Computed values

tungsten diselenide in P6$_{3}$mc, #186; DFT-LDA; formation energy: -0.59 eV atom⁻¹; vs experiment: WSe2 (P63/mmc): formation enthalpy = -185.5 kJ/mol, or -0.6409 eV/atom (powder, 298.15 K, fluorine combustion calorimetry)
Au$_{8}$HfZr in P4/m, #83; N12; formation energy: -0.38 eV atom⁻¹
lithium aluminum telluride in P$\bar{3}$m1, #164; DFT (PBEsol); formation energy: -0.63 eV atom⁻¹
Cu$_{4}$KNb$_{2}$S$_{8}$Tl in Pm, #6; SCAN+rVV10 (remark: doubtful: it includes the strain energy of another functional's geometry); formation energy: -0.87 eV atom⁻¹
MoNbSi$_{4}$ in P4/mmm, #123; DFT (PBEsol); formation energy: -0.58 eV atom⁻¹
N$_{2}$RbV in I$\bar{4}$2d, #122; DFT (r2SCAN); formation energy: -0.95 eV atom⁻¹
Cd$_{4}$Hg$_{3}$S$_{6}$Se in R3m, #160; DFT-LDA (remark: doubtful: it includes the strain energy of another functional's geometry); formation energy: -0.46 eV atom⁻¹
NbO$_{8}$Zr$_{3}$ in P$\bar{4}$3m, #215; DFT (PBEsol); formation energy: -3.21 eV atom⁻¹
CHf$_{2}$N$_{5}$Nb$_{4}$ in P3m1, #156; PET-MAD-S 1.6 (machine-learned potential); formation energy: -1.32 eV atom⁻¹
AgGaHfPd in F$\bar{4}$3m, #216; r2SCAN+rVV10; formation energy: -0.41 eV atom⁻¹
Al$_{2}$CrN$_{3}$Y$_{6}$ in C2/m, #12; DFT (r2SCAN) (remark: not the ground state); formation energy: -0.94 eV atom⁻¹
Hg₂Mg₂STe₂Se in Amm2; hybrid DFT (HSE06); formation energy: -0.74 eV atom⁻¹
NTi$_{2}$Zn in R$\bar{3}$m, #166; PET-OMat-S (machine-learned potential); formation energy: -1.06 eV atom⁻¹
Ga$_{4}$S$_{7}$Sr in C2/c, #15; DFT-LDA (remark: doubtful: it includes the strain energy of another functional's geometry); formation energy: -0.99 eV atom⁻¹
I$_{7}$InPbSn in Cm, #8; TPSS (remark: doubtful: it includes the strain energy of another functional's geometry); formation energy: -0.63 eV atom⁻¹
CsCaBrCl2 in P4/mbm; PBEsol+D3(BJ); formation energy: -2.68 eV atom⁻¹
InS$_{2}$Sc in P6$_{3}$/mmc, #194; MACE-MPA-0 (machine-learned potential); formation energy: -1.31 eV atom⁻¹
In$_{2}$Nb$_{2}$NiPdZn$_{2}$ in P$\bar{4}$m2, #115; r2SCAN+rVV10; formation energy: -0.05 eV atom⁻¹
HgPb$_{2}$S$_{4}$Sn in Pmm2, #25; DFT (PBEsol); formation energy: -0.40 eV atom⁻¹
CdGa2Se4 in P-42m; DFT (r2SCAN); formation energy: -0.73 eV atom⁻¹
hexagonal lithium antimonide; BEEF-vdW; formation energy: -0.62 eV atom⁻¹
Be$_{3}$MgO$_{4}$ in Cm, #8; DFT (PBEsol); formation energy: -2.68 eV atom⁻¹
Al$_{3}$Ru in C2/c, #15; PET-OMAD-S (machine-learned potential); formation energy: -0.40 eV atom⁻¹
AlC$_{2}$V$_{3}$ in P6$_{3}$/mmc, #194; hybrid DFT (HSE06); formation energy: -0.68 eV atom⁻¹
BeCdSeTe$_{2}$Zn in C2, #5; DFT (r2SCAN); formation energy: -0.58 eV atom⁻¹
LaTaN2Se in P4mm; DFT (r2SCAN); formation energy: -1.64 eV atom⁻¹
MgPb$_{2}$Se$_{5}$Zn$_{2}$ in I$\bar{4}$m2, #119; DFT (r2SCAN); formation energy: -0.75 eV atom⁻¹
AsC$_{2}$SiTa$_{4}$ in P$\bar{6}$m2, #187; DFT (PBEsol); formation energy: -0.64 eV atom⁻¹
Sb$_{3}$Ti$_{2}$Zn in P$\bar{4}$m2, #115; OFR2; formation energy: -0.37 eV atom⁻¹
Sr2Bi3 in Immm; DFT (r2SCAN); formation energy: -0.83 eV atom⁻¹
La$_{2}$RhSe in P4/mmm, #123; r2SCAN+SOC; formation energy: -1.43 eV atom⁻¹
Ga$_{2}$MnRu$_{3}$ in P$\bar{3}$m1, #164; SevenNet-0 (machine-learned potential); formation energy: -0.28 eV atom⁻¹